Computed values

When BeZn4S3Se2 (R3m) is calculated with DFT (PBEsol), the harmonic average of the effective mass of holes over crystal directions is 0.374 mₑ, the Voigt–Reuss–Hill shear modulus is 33.69 GPa, the Young's modulus (Voigt–Reuss–Hill average) is 87.84 GPa, the elastic modulus C11 is 118.9 GPa and the elastic modulus C12 is 54.68 GPa. We ran hybrid DFT (HSE06) on Na2LiAg2AuC6 (C2) and found that its harmonic average of the effective mass of holes over crystal directions is 2.417 mₑ, its Voigt–Reuss–Hill shear modulus is 15.62 GPa, its Young's modulus (Voigt–Reuss–Hill average) is 40.68 GPa, its ω_max(Γ) of the simulation cell is 2056 1/cm, its E_mix (ref. Na2LiAg3C6 and Na2LiAu3C6, both R32) is -1.686 meV/atom and its isotropic Poisson ratio (VRH) is 0.302. When Zn3CdAs4O14 (P1) is calculated with DFT (PBEsol), the harmonic average of the effective mass of holes over crystal directions is 1.617 mₑ, the Voigt–Reuss–Hill shear modulus is 34.98 GPa, the Young's modulus (Voigt–Reuss–Hill average) is 94.51 GPa, the ω_max(Γ) of the simulation cell is 913.1 1/cm, the isotropic Poisson ratio (VRH) is 0.351 and the polycrystalline longitudinal sound velocity is 5.457 km/s. When Cs2V2Br5Cl (Amm2) is calculated with DFT (LDA) (remark: not the ground state; doubtful: the gap is so narrow that the bands may be inverted), the harmonic average of the effective mass of holes over crystal directions is 2.644 mₑ. When MgCdZn5S7 (R3m) is calculated with SCAN+rVV10, the harmonic average of the effective mass of holes over crystal directions is 0.602 mₑ. When Ca2InPN4 (Pmn21) is calculated with DFT (r2SCAN), the harmonic average of the effective mass of holes over crystal directions is 2.155 mₑ. We ran WC on CdZn5S4Te2 (P3m1) (remark: doubtful: the gap is so narrow that the bands may be inverted) and found that its harmonic average of the effective mass of holes over crystal directions is 0.228 mₑ. We ran hybrid DFT (HSE06) on Rb2NaNbO4 (I-42m) (remark: doubtful) and found that its harmonic average of the effective mass of holes over crystal directions is 2.752 mₑ. We ran WC+SOC on Sr2PtSe (P4/mmm) and found that its harmonic average of the effective mass of holes over crystal directions is 0.342 mₑ. When Li2AgInCl6 (R3) is calculated with DFT (r2SCAN), the harmonic average of the effective mass of holes over crystal directions is 2.456 mₑ. We ran DFT (PBEsol) on Zn2SeTe (P3m1) and found that its harmonic average of the effective mass of holes over crystal directions is 0.204 mₑ, its Voigt–Reuss–Hill shear modulus is 25.10 GPa, its Young's modulus (Voigt–Reuss–Hill average) is 65.65 GPa, its elastic modulus C11 is 92.24 GPa and its elastic modulus C12 is 42.49 GPa. When Ba2H3Cl (P-3m1) is calculated with LAK (remark: doubtful), the harmonic average of the effective mass of holes over crystal directions is 0.484 mₑ. When FrFeF6 (R-3m) is calculated with DFT (r2SCAN) (remark: doubtful: two programs disagree under PBEsol), the harmonic average of the effective mass of holes over crystal directions is 5.968 mₑ and the largest local spin magnetic moment μ_spin is 2.412 Bohr magnetons. When Al3BN2P2 (Cm) is calculated with DFT (PBEsol), the harmonic average of the effective mass of holes over crystal directions is 0.373 mₑ, the Voigt–Reuss–Hill shear modulus is 78.19 GPa, the Young's modulus (Voigt–Reuss–Hill average) is 197.7 GPa, the isotropic Poisson ratio (VRH) is 0.264 and the Vickers hardness predicted by an empirical model is 11.81 GPa. When AlGa3Se6 (Cm) is calculated with DFT (PBEsol), the harmonic average of the effective mass of holes over crystal directions is 0.418 mₑ, the Voigt–Reuss–Hill shear modulus is 14.68 GPa, the Young's modulus (Voigt–Reuss–Hill average) is 36.90 GPa, the ω_max(Γ) of the simulation cell is 410.3 1/cm, the E_mix (ref. Ga2Se3 and Al2Se3, both I41md) is 1.376 meV/atom and the isotropic Poisson ratio (VRH) is 0.257. We ran r²SCAN+D4 on Ca3SiO5 (P-43m) (remark: doubtful) and found that its harmonic average of the effective mass of holes over crystal directions is 2.349 mₑ. When Cd2Mg3STe4 (R3m) is calculated with DFT (r2SCAN), the harmonic average of the effective mass of holes over crystal directions is 0.400 mₑ. We ran SOGGA on AgGaI4 (I-4) and found that its harmonic average of the effective mass of holes over crystal directions is 0.721 mₑ. We ran DFT (LDA) on La2GaSbTe6 (Cm) (remark: doubtful: the gap is so narrow that the bands may be inverted) and found that its harmonic average of the effective mass of holes over crystal directions is 0.478 mₑ. We ran DFT (r2SCAN) on Ca2Ga2Al2Se3S5 (P1) and found that its harmonic average of the effective mass of holes over crystal directions is 1.250 mₑ, its ω_max(Γ) of the simulation cell is 455.0 1/cm and its E_mix (ref. CaGaAlS4 and CaGaAlSe4, both Cmcm) is 0.226 meV/atom. We ran r²SCAN+rVV10 on SrAlGaPo4 (I222) and found that its harmonic average of the effective mass of holes over crystal directions is 0.197 mₑ. When Ir4BiSb3P4 (P1) is calculated with hybrid DFT (HSE06) (remark: doubtful), the harmonic average of the effective mass of holes over crystal directions is 0.265 mₑ. When NaAlSeS (C2) is calculated with MVS, the harmonic average of the effective mass of holes over crystal directions is 1.683 mₑ. We ran HSEsol on barium aluminum tantalate (Ba2AlTaO6) (Fm-3m) (remark: doubtful) and found that its harmonic average of the effective mass of holes over crystal directions is 1.165 mₑ. We ran DFT (r2SCAN) on Sr2BiSbO6 (C2/m) and found that its harmonic average of the effective mass of holes over crystal directions is 1.006 mₑ and its ω_max(Γ) of the simulation cell is 682.8 1/cm. When Ga2I3Br (C2) is calculated with rVV10, the harmonic average of the effective mass of holes over crystal directions is 0.740 mₑ, the Voigt–Reuss–Hill shear modulus is 6.31 GPa, the Young's modulus (Voigt–Reuss–Hill average) is 16.36 GPa, the ω_max(Γ) of the simulation cell is 267.7 1/cm, the E_mix (ref. GaI2 and GaBr2, both C2/m) is 8.301 meV/atom and the isotropic Poisson ratio (VRH) is 0.296. We ran BEEF-vdW on KAgTe (P4/nmm) and found that its harmonic average of the effective mass of holes over crystal directions is 0.375 mₑ. We ran DFT (r2SCAN) on Al6SbAs5 (Cm) (remark: doubtful: the gap is so narrow that the bands may be inverted) and found that its harmonic average of the effective mass of holes over crystal directions is 0.212 mₑ. When KNaAsH (P3m1) is calculated with DFT (LDA), the harmonic average of the effective mass of holes over crystal directions is 0.835 mₑ. When BaAl2Te4 (Cccm) is calculated with r²SCAN+SOC, the harmonic average of the effective mass of holes over crystal directions is 0.456 mₑ. When BaMgBiF (P4/nmm) is calculated with DFT (PBEsol) (remark: doubtful), the harmonic average of the effective mass of holes over crystal directions is 0.326 mₑ. We ran DFT (PBEsol) on Fr2AsP2 (Fmmm) and found that its harmonic average of the effective mass of holes over crystal directions is 0.614 mₑ.